Computed values

Within transition-state theory on r2SCAN+rVV10 (no better than guessing on published processes), the initial uptake of tetrakis(dimethylamido)hafnium after the inhibitor acetic acid (100 Pa; a layer with a one-molecule gap in each cell wherever it stays) on W(110) (bare) vs. AlN(0001) (top Al atoms: 75% NH<sub>2</sub>, 25% NH<sub>3</sub>) (precursor at 10 Pa) (remark: this method missed its lab check on sticking probabilities; first steps on ideal surfaces, not a film's selectivity; this approach missed its lab check on selectivity; uptake on W(110) is rough) is found to have a log10 of the ratio of the uptake rate on W(110) to that on AlN at 150 °C of -21.1, a log10 of the ratio of the uptake rate on W(110) to that on AlN at 250 °C of -17.5 and a log10 of the ratio of the uptake rate on W(110) to that on AlN at 350 °C of -15.1.